Calculated properties

Within DFT (r2SCAN), Mg substituting for Sn in Ag2ZnSnS4 (I-42m) (1 in 4) (remark: doubtful: the moment doesn't fit the electron count, so bands are partly filled on this k-mesh) is found to have a calculated widest gap near the Fermi level of 0.664 eV and a calculated gap between filled and empty levels of 0.000 eV.
Within DD-RSH-CAM, Y_Zr in K2Li2ZrTe4 (C2) (1 in every 4 substituted) is found to have a calculated widest gap near the Fermi level of 2.192 eV and a largest spin moment on one atom of 0.166 μB.
Within hybrid DFT (HSE06), a neutral P vacancy in CsCaP (P4/nmm) (48-atom cell) is found to have a calculated widest gap near the Fermi level of 1.360 eV and a largest spin moment on one atom of 0.026 μB.
Vanadium incorporated on the Ti sublattice in K2CdTiO4 (I-4) (1 in every 4 substituted) was studied in DFT (PBEsol) (remark: doubtful: it relaxed to a cell whose proportions differ from the given one's by over 8%), where its calculated widest gap near the Fermi level equals 2.930 eV and its calculated gap between filled and empty levels equals 0.000 eV.
As_Te in Na3TeF (R-3m) (1 in every 7 substituted) was studied in hybrid DFT (HSE06), where its calculated widest gap near the Fermi level equals 1.726 eV, its calculated gap between filled and empty levels equals 0.999 eV, its net spin moment of the cell equals 1 μB and its largest spin moment on one atom equals 0.320 μB.
Within DFT (PBEsol), BaAl4O7 (C2/c) is found to have a calculated widest gap near the Fermi level of 3.674 eV and a calculated gap between filled and empty levels of 3.674 eV.
Within hybrid DFT (HSE06), Sn substituting for Ge in Li2VGeO5 (P4/nmm) (1 in 4) (remark: doubtful) is found to have a calculated widest gap near the Fermi level of 3.325 eV.
Ga_Hg (site 1 of 2) in MgCd3Hg2S6 (Cm) (1 in every 6 substituted) was studied in hybrid DFT (HSE06), where its calculated widest gap near the Fermi level equals 1.598 eV and its calculated gap between filled and empty levels equals 0.000 eV.
Within AM05, Se_Ga in chalcopyrite AgGaTe2 (1 in every 8 substituted) is found to have a calculated widest gap near the Fermi level of 0.256 eV and a calculated gap between filled and empty levels of 0.000 eV. Experimentally, undoped AgGaTe2 (chalcopyrite, I-42d) has a band gap of 1.32 eV (direct).
Within DFT (PBEsol), Te substituting for Sc in YScO3 (Pnma) (1 in 8) (remark: doubtful: the cell may not be fully relaxed) is found to have a calculated widest gap near the Fermi level of 1.743 eV and a calculated gap between filled and empty levels of 0.026 eV. Experiment gives YScO3 (phase not stated) a band gap of 5.8 eV (film, co-sputtered on Ge).
YInGeS4 (P2_1) was studied in hybrid DFT (HSE06), where its calculated widest gap near the Fermi level equals 2.422 eV and its calculated gap between filled and empty levels equals 2.422 eV.
W_Zn (site 3 of 8) in ZnS (P3m1) (1 in every 24 substituted) was studied in hybrid DFT (HSE06), where its calculated widest gap near the Fermi level equals 1.976 eV and its calculated gap between filled and empty levels equals 0.823 eV. In experiments on undoped ZnS (β, F-43m), the band gap is 3.6 eV (0 K).
Cs2HgI4 (P21) was studied in DSH, where its calculated widest gap near the Fermi level equals 4.377 eV and its calculated gap between filled and empty levels equals 4.377 eV.
V3GaO8 (P1) was studied in HISS (remark: doubtful), where its calculated widest gap near the Fermi level equals 1.743 eV.
Within DFT (PBEsol), neutral Se_S (site 2 of 2) in a sheet of Sb2SSeTe (20 atoms/cell) is found to have a calculated widest gap near the Fermi level of 0.433 eV and a calculated gap between filled and empty levels of 0.433 eV.
Within DD-RSH-CAM, neutral V_Li in LiSr3TaO6 (R-3c) (44 atoms/cell) (remark: doubtful: the cell, or its vacuum, may be too small for this result) is found to have a calculated widest gap near the Fermi level of 5.957 eV.
Ca_Zr in ZrO2 (Pca2_1) (25% Ca doping) was studied in hybrid DFT (HSE06), where its calculated widest gap near the Fermi level equals 2.975 eV, its calculated gap between filled and empty levels equals 0.237 eV, its net spin moment of the cell equals 2 μB and its largest spin moment on one atom equals 0.667 μB. When undoped ZrO2 (phase not stated) is measured, the band gap is 5.8 eV.
K2HSBr (P2_1/m) was studied in DD-r2SCANH, where its calculated widest gap near the Fermi level equals 6.542 eV and its calculated gap between filled and empty levels equals 6.542 eV.
Within DD-r2SCANH, Li_Na in NaYP2O7 (P2_1) (1 in every 4 substituted) is found to have a calculated widest gap near the Fermi level of 9.507 eV and a calculated gap between filled and empty levels of 9.507 eV.
Within RS-DDH, MgInAlSe4 (I-4) is found to have a calculated widest gap near the Fermi level of 3.136 eV and a calculated gap between filled and empty levels of 3.136 eV.
HfNb3O6 (R-3) was studied in hybrid DFT (HSE06), where its calculated widest gap near the Fermi level equals 2.028 eV and its calculated gap between filled and empty levels equals 2.028 eV.
Within r2SCAN-L, Re_Mn in RbMnO4 (Pnma) (1 in every 4 substituted) is found to have a calculated widest gap near the Fermi level of 2.123 eV and a calculated gap between filled and empty levels of 2.123 eV.
Within TPSS, KNaMg2Bi2 (P4mm) is found to have a calculated widest gap near the Fermi level of 0.344 eV and a calculated gap between filled and empty levels of 0.344 eV.
Within rMS-RPBEl, Ni_Mn in Rb2MnF5 (P4/mmm) (1 in every 4 substituted) (remark: doubtful: the moment doesn't fit the electron count, so bands are partly filled on this k-mesh) is found to have a calculated widest gap near the Fermi level of 0.669 eV and a calculated gap between filled and empty levels of 0.000 eV.